Computed values

La<sub>2</sub>Pt<sub>2</sub>Pd<sub>4</sub>B (I4/mmm, #139), +1% (001) biaxial strain by PBEsol → volume 17.1 Å³ per atom
Sr2CoPO6 (Fm-3m) by PBEsol → elastic constant C44 130.3 GPa, largest spin moment on one atom 2.823 μB, Poisson's ratio (Hill average) 0.272, longitudinal speed of sound in a polycrystal 7.270 km/s, transverse speed of sound in a polycrystal 4.071 km/s, elastic Debye temperature 616.9 K